Gd2TiO5 [Pnma] by HSE06 -> calculated minimum direct energy gap 5.25 eV
Ca(VO)2(PO4)2 [Fdd2] by r2SCAN+U -> Vzz(Ca) 3.23 ×10²¹ V/m², quadrupole asymmetry parameter for calcium 0.44, magnitude of the Ca quadrupole coupling constant 3.19 MHz, highest pure quadrupole resonance frequency of calcium 0.669 MHz, Vzz(V) -1.84 ×10²¹ V/m², quadrupole asymmetry parameter for vanadium 0.95
BaCa2VF8 [P2/m] by r2SCAN+U -> bulk modulus B0 68 GPa
Pt5Si [C2/m] by r2SCAN -> plasma frequency 4.05 eV, Fermi-surface rms average of vF 3.82 ×10⁵ m/s, product of electrical resistivity ρ and carrier mean free path λ 12.7 ×10⁻¹⁶ Ω m², smallest intraband plasma frequency 3.78 eV, maximum plasma energy ħω_p 4.38 eV, ρ × λ (best axis) 11.0 ×10⁻¹⁶ Ω m²
MnPtSbO6 [Pc] by r2SCAN+U -> energy above the ground-state hull 16 meV atom⁻¹, crystallographic density Dx 7.85 g cm⁻³, formation energy E_f calculated with spin–orbit coupling (SOC) -1.452 eV atom⁻¹
Ba4RhO6 [I4/mmm] by r2SCAN -> plasma frequency 1.98 eV, Fermi-surface rms average of vF 3.30 ×10⁵ m/s, product of electrical resistivity ρ and carrier mean free path λ 46.0 ×10⁻¹⁶ Ω m², smallest intraband plasma frequency 0.04 eV, maximum plasma energy ħω_p 2.42 eV, ρ × λ (best axis) 30.7 ×10⁻¹⁶ Ω m²
RhIr2Sn4 [R-3m] by r2SCAN -> density of states at the Fermi energy 0.36 per eV per atom
Fr2TlLaCl6 [Fm-3m] by r2SCAN+rVV10 shifted to the HSE06 gap -> threshold energy for direct absorption of 10 per micrometer 5.23 eV, α_dir(589 nm) 0.00 per μm, theoretical maximum power conversion efficiency of a 0.5 μm thick solar cell from direct absorption 0.0 %